the gas-phase dissociative ionization e⁻ + CrO2Br → CrO2⁺ + Br + 2 e⁻ by CCSD(T)//ωB97X-D3(BJ) (remark: not checked against measurements; some of this molecule's thresholds have a large triples correction; spin-contaminated) => thermochemical threshold energy at 0 K 12.45 eV
amorphous In-Ga-O with In:Ga = 3:1, O atom (bonded to 4 In; 3.24 Å from the defect) at an O vacancy (charge +2; the missing O was bonded to 3 In and 1 Ga; nearest metals In at 2.4 Å, In at 2.4 Å, In at 2.7 Å, Ga at 3.0 Å and Ga at 3.5 Å) by r2SCAN (remark: such values missed their lab check; a learned potential made the glass; includes a lasting rearrangement of the glass) => quadrupole coupling C_Q of ¹⁷O -2.05 MHz, field-gradient asymmetry η 0.53
m-Hf0.5Zr0.5O2 (space group P21/c) with substitutional La at 12.5% and Ge at 6.25% of cation sites plus charge-compensating vacancies at 3.12% of O sites, stress-free, one quasi-random Hf13Zr13La4Ge2O62 cell by r2SCAN+rVV10 => monoclinic angle 98.3 degrees, volume per cation site 35.40 Å³
B-Ta2O5 (C2/c), Cu interstitial (Cu_{i}) by DD-RSH-CAM (remark: a lower state may be missing; less sure for a partly filled d or f shell; this method missed its lab check) => transition level above valence band (+3/+2) 1.18 eV, transition level below conduction band (+3/+2) 4.47 eV, transition level above valence band (+2/+1) 4.21 eV, transition level below conduction band (+2/+1) 1.44 eV
CO substituting for Te in freestanding monolayer 2H-MoTe2 by HSE06 (remark: such values missed their lab check) => transition level above valence band (+1/0) -0.04 eV, transition level below conduction band (+1/0) 1.61 eV, transition level relative to the vacuum level (+1/0) -5.26 eV, transition level above valence band (0/-1) 1.06 eV, transition level below conduction band (0/-1) 0.50 eV, transition level relative to the vacuum level (0/-1) -4.15 eV
amorphous Si3N4 with 4.3 NH2 and 4.3 NH per nm², MoO2Cl2 adsorbed on a full inhibitor layer of hexafluoroacetylacetone (enol) (bound by Hhfac + NH2* → C5HO2F6* + NH3; 1.7 per nm²), 1.16 nm² cell by HSE06-D3(BJ)//r2SCAN+rVV10 (remark: not checked against measurements; one patch of a glass that a learned potential made; the slab has a lower form) => molecular adsorption energy (negative if bound) -0.45 eV
free-standing (211) slab of antipolar orthorhombic (Pbca) Hf0.5Zr0.5O2 with 5 cation layers, indexed on a 10.0 × 5.2 × 5.1 Å cell, Hf and Zr in alternate planes, with 8 H2O taken up on each face per 90 Å² cell by r2SCAN on r2SCAN+rVV10 geometries (remark: the same calculation in r2SCAN+rVV10 missed its lab check) => surface energy (mean of both faces, relative to the crystal and free H2O at 0 K) -0.28 J/m², energy change from the bare film (per H2O taken up, negative if favorable) -1.114 eV
a-InGaZnO4, Zn atom (neighbours O at 1.99, 1.99 and 2.00 Å; H at 1.59 Å; nearest metal Zn at 2.69 Å; 1.59 Å from the defect) at an O vacancy holding two H (charge 0; as two H on metals; the missing O was bonded to 1 Ga and 3 Zn; nearest metals Zn at 1.7 Å, Zn at 1.9 Å, Zn at 2.5 Å, Ga at 3.1 Å and In at 3.4 Å) by HSE06 ΔSCF on r2SCAN geometries (remark: not checked against measurements; a learned potential made the glass) => core-level Zn 2p binding-energy shift (relative to its element's mean in the defect-free film) 0.18 eV
amorphous In-Ga-Zn oxide (In:Ga:Zn = 1:1:2), O atom (bonded to 2 In and 2 Zn; 2.81 Å from the defect) at interstitial H (charge -1; as H on metal; nearest metals Zn at 1.7 Å, In at 2.0 Å, Zn at 2.5 Å, Ga at 3.1 Å and Zn at 3.1 Å) by LAK on r2SCAN geometries (remark: such values missed their lab check; a learned potential made the glass; usually not the lowest form at this charge) => quadrupole coupling C_Q of ¹⁷O 0.79 MHz
TiN(111), with a full layer of O in the places of the next N, and H on one O in three, reaction O-H* + Mo(MeCp)(CO)2(NO) → O-Mo(CO)2(NO)* + MeCpH (Mo(MeCp)(CO)2(NO) = dicarbonyl(methylcyclopentadienyl)(nitrosyl)molybdenum), 0.93 nm² cell by optB88-vdW//r2SCAN+rVV10 (remark: not checked against measurements; the gaseous product is hardly bound there) => reaction energy (from the separated reactants to the adsorbed products) -0.32 eV
Si(100)-(2×1), with one OH and one H on each dimer, and every OH on the same side of the row, reaction O-H* + O-AlCl2* → (O)2AlCl* + HCl (later ligand exchange; following O-H* + AlCl3 → O-AlCl2* + HCl; the grafted Al is bonded to one O and one OH of the surface), 1.18 nm² cell by rev-vdW-DF2//r2SCAN+rVV10 (remark: r2SCAN+rVV10 missed its lab check on barriers) => activation barrier 0.97 eV, reverse barrier (from the adsorbed products) 0.10 eV, overall barrier (largest rise from any state to a later one, desorption included) 1.41 eV
gas-phase reaction W(OtBu)5 → W(OH)(OtBu)4 + Me2C=CH2 by ωB97M(2)//PBE0-D3(BJ) (remark: not checked against measurements) => reaction enthalpy at 298 K 53.5 kJ/mol
InGaZnO4:Nb (R3m) at a doping concentration of 7.7×10²⁰ cm⁻³ (6.25% of Ga replaced), crystal with Ga and Zn in separate layers, periodic array of neutral dopants, at the undoped r2SCAN lattice, site symmetry m, no spin-orbit coupling by r2SCAN (remark: the same calculation in HSE06 missed its lab check; another form is close in energy, and other methods may prefer it) => calculated change in the band gap (undoped host with as many electrons in jellium) -0.001 eV, rise of the absorption edge (undoped host with as many electrons in jellium) 1.007 eV, optical effective mass (undoped host with as many electrons in jellium) 0.390 m_e, unscreened plasma energy (undoped host with as many electrons in jellium) 1.65 eV
Al(CH3CH(CH2)CH3)2Br adsorbed on Al-terminated Al3Ta(110) by optB88-vdW//rev-vdW-DF2 (remark: the same calculation in rev-vdW-DF2 missed its lab check; some starts fell apart, so it may be short-lived) => adsorption energy (negative if bound) -1.77 eV, formation energy (against Al(s), HBr(g), CH4(g) and H2(g)) 2.01 eV
GaN, vacancy-vacancy pair (V_{Ga}–V_{N}), net spin 1 μB at charge -1 and 0 μB at charge -2 by HSE06 + one-dimensional multiphonon theory (remark: the carrier changes its orbital on the way; such values missed their lab check badly, and real capture can be far faster) => direct multiphonon capture cross-section at 300 K (electron capture at charge -1) 5.3e-20 cm², direct multiphonon capture cross-section at 150 K (electron capture at charge -1) 6.1e-21 cm², direct multiphonon capture cross-section at 450 K (electron capture at charge -1) 2.2e-19 cm², direct multiphonon capture coefficient at 300 K (electron capture at charge -1) 1.4e-12 cm³/s, activation energy of the capture cross-section near 300 K (electron capture at charge -1) 0.09 eV
WSi2 (I4/mmm), Ni interstitial migration by optB86b-vdW on r2SCAN geometries (remark: not checked against measurements; may not be converged with the cell's size; a lower path may be missing) => solution energy at the highest saddle (against bulk Ni) 5.39 eV
Ru (0001), bare, reaction Hf(NMe2)4 → Hf(NMe2)3* + NMe2* (Hf(NMe2)4 = tetrakis(dimethylamido)hafnium) at a full inhibitor layer of hexamethyldisilazane (bound by SiMe3(NHSiMe3) → Si2C6H18N* + ½ H2; 1.9 per nm²), 1.57 nm² cell, gas at 10 Pa by transition-state theory on optB88-vdW//r2SCAN+rVV10 (remark: not checked against measurements; an unconfirmed saddle; the inhibitors move aside, over an unknown barrier; with estimated vibrations) => log10 of the rate constant of the reaction from the adsorbed state in s⁻¹ (250 °C) -2.8
polar orthorhombic Hf0.5Zr0.5O2 (space group Pca2_1) with 12.5% of the cations replaced by In and 12.5% by Nb, stress-free, one quasi-random Hf12Zr12In4Nb4O64 cell, uniform polarization reversal with the polar and spacer layers swapping roles by PBEsol (remark: not checked against measurements; another path to the same state is lower) => switching barrier 59.2 meV per formula unit
substrate-free HfO2 film 8 cation layers thick, cut parallel to the (112) plane of the tetragonal P42/nmc crystal, indexed on a 3.6 × 3.6 × 5.2 Å cell, with 1 H2O taken up on each face per 36 Å² cell by one-shot HSE06 on r2SCAN+rVV10 orbitals and geometries (remark: the same calculation in r2SCAN+rVV10 missed its lab check; it may have no barrier to the lower form; only metastable) => surface energy (mean of both faces, relative to the crystal and free H2O at 0 K) 0.56 J/m², energy change from the bare film (per H2O taken up, negative if favorable) -2.566 eV
methylated amorphous SiO2 (a model of SiOCH), with 2.8 Si-CH3 and 1.4 OH per nm², reaction [C4H10O3Si]H* + Ru(EtCp)2 → [C4H10O3Si]Ru(EtCp)* + EtCpH (Ru(EtCp)2 = bis(ethylcyclopentadienyl)ruthenium) at a full inhibitor layer of butyltrihydroxysilane (bound by Si(nBu)(OH)3 → SiC4H11O3* + H*; 2.8 per nm²), less one molecule per cell,, 1.45 nm² cell, gas at 10 Pa by transition-state theory on optB88-vdW//r2SCAN+rVV10 (remark: not checked against measurements; an unconfirmed saddle; one patch of a glass that a learned potential made; the slab may have a lower form; with estimated vibrations) => Arrhenius activation energy of the reaction from the adsorbed state (250 °C) 1.52 eV, log10 of the rate constant of the reaction from the adsorbed state in s⁻¹ (250 °C) -1.8, log10 of the reverse rate constant in s⁻¹ (250 °C) 9.4, log10 of the reaction probability per collision (250 °C) -13.5
bare (0001)-oriented cobalt surface, C atom (bonded to F and 2 C, and to 2 Co of the surface) of intact adsorbed hexafluorobutadiene, coverage 1.19 per nm² by r2SCAN on r2SCAN+rVV10 geometries => Bader charge of C (ground state) 0.39 e, Bader charge of C (with the core hole, counting its charge) -0.58 e, adsorbate's gain of Bader electrons with the core hole (which overstates the charge transfer) 0.93
the reaction chd* → cyclo[CH2CHCHCHCHCH]* + H* on Rh(211), chd: 1,3-cyclohexadiene by RPBE//rev-vdW-DF2 (remark: not checked against measurements) => reaction energy (each species adsorbed separately) -0.09 eV
one W atom on suspended graphene with a C mono-vacancy under 6% tensile biaxial strain by r2SCAN+rVV10 (remark: this method missed its lab check) => binding energy (at its deepest site, against the free atom, positive if bound) 9.66 eV, energy relative to the free atom (at the transition state for passing through) -8.17 eV, energy relative to bulk W (at its deepest site) -1.30 eV, energy relative to bulk W (at the transition state for passing through) 0.19 eV, energy relative to an adatom on the pristine sheet (at its deepest site) -8.44 eV, energy relative to an adatom on the pristine sheet (at the transition state for passing through) -6.96 eV
titanium-doped ZrO2 in the polar Pca2_1 phase, Ti on 6.25% of cation sites, clamped to the polar phase's (001) plane at +2% biaxial strain, in its own lowest orientation, one quasi-random Zr30Ti2O64 cell by r2SCAN (remark: not checked against measurements) => energy relative to the polar Pca21 film -11.2 meV per formula unit